First-principles data

formula	symmetry	case	method	remark	result
CaIrSn	-	(100)-oriented film, thickness: approx. 11 Å, indexing: ordered cell, substitution: La for outermost Ca	DFT (PBEsol)	-	density of states within about 0.2 eV of the Fermi level 0.548 states/eV per atom
KNaAu2Se2	Amm2, orthorhombic	-	DSH	-	calculated widest gap near the Fermi level 3.252 eV; calculated gap between filled and empty levels 3.252 eV
SrInN(100)	P4/nmm, tetragonal	film thickness 5.8 Å	r2SCAN meta-GGA	-	mean distance to the nearest neighbour 2.191 Å; distance between the film's outermost nuclei 4.537 Å; shortest distance between two atoms 2.022 Å
Hf2TaS3Se3	R3, rhombohedral	2D form, 1-layer slab	r²SCAN+rVV10	doubtful: it includes the strain energy of another functional's geometry	energy of formation -1.39 eV/atom
HfNi2Si2	I4/mmm, tetragonal	arsenic-on-silicon substitution (As_Si), 1 out of 18	BEEF-vdW	-	substitution energy 0.76 eV
Sc5Si6	P2/m, monoclinic	titanium-on-scandium substitution (Ti_Sc) (site 2 of 3), 1 out of 20	DFT-LDA	doubtful: it includes the strain energy of another functional's geometry	substitution energy 0.37 eV
Fe4CoPd2Ni	I4/mmm	-	BEEF-vdW	-	net moment 1.73 μB/atom
MgCdTe2	R3m	(11-20) surface, 4.6 Å film	HSE06 hybrid DFT	-	calculated band gap 3.17 eV